{"formula": "low-density a-InGaZnO4 (ρ = 5.53 g/cm³)", "case": "O atom (bonded to 1 In, 1 Ga and 2 Zn; 3.32 Å from the defect) at interstitial H (charge +1; as a hydroxyl; nearest metals Ga at 2.4 Å, Ga at 2.5 Å, In at 2.7 Å, Ga at 2.8 Å and In at 3.5 Å)", "xc": "LAK on r2SCAN geometries", "remark": "such values missed their lab check; a learned potential made the glass", "quadrupole coupling C_Q of ¹⁷O [MHz]": -3.01}